Calculated properties

r2SCANh predicts that Al₃Ga₂₈LaO₄₈ [P1] has a computed E_g of 4.06 eV.